Computed values

Calculations on an O vacancy with added H near the interface of orthorhombic Hf0.5Zr0.5O2(100) on amorphous SiO2 (3.0 Å into the orthorhombic Hf0.5Zr0.5O2 from interface 1) with HISS (remark: one site in one model; includes a wider rearrangement of the stack; the same calculation in HSE06 missed its lab check) yield a trap level Et(0/-1) referenced to EV of orthorhombic Hf₀.₅Zr₀.₅O₂ of 5.94 eV.

Calculations on an O vacancy close to the o-Hf₀.₅Zr₀.₅O₂(100)/a-Al₂O₃ heterointerface (3-coordinated site (all Al) in amorphous Al₂O₃, 1.9 Å away from interface 2) with r²SCAN (remark: one site in one model; a metastable level in HSE06; not converged with the cell's size; a lower structure may be missing; the same calculation in HSE06 missed its lab check) yield a trap level Et(+2/+1) referenced to EV of orthorhombic Hf₀.₅Zr₀.₅O₂ of 3.73 eV.